DFT results

MS-B86bl gives Zr3Hf2TiGeSi2 (Amm2) (remark: doubtful: it includes the strain energy of another functional's geometry) an energy of mixing from Zr3Ti3GeSi2 and Zr3Hf3GeSi2 in the P-62m structure of 4.538 meV/atom.